Calculated properties

Co2NiCu (space group P21/m) (-1.5% uniaxial strain along [100]) was studied in EAM (force field), where its energy relative to the unstrained cell equals 1.538 meV/atom and its uniaxial stress, positive in tension equals -2.902 GPa.